Calculated properties

formula	case	theory	remark	log K for binding at 25 °C
aqueous-phase ligand exchange equilibrium [Bi(NH2OH)(H2O)7]³⁺ + NH2OH ⇄ [Bi(NH2OH)2(H2O)6]³⁺ + H2O	ligand, in any protonation state: hydroxylamine	DLPNO-CCSD(T)/CBS//B3LYP-D4 plus ωB97M-V/SMD solvation with no outer waters	the same calculation in ωB97M-V/SMD missed its lab check; the method's mean absolute error on like measurements is 9.5 log units	3.0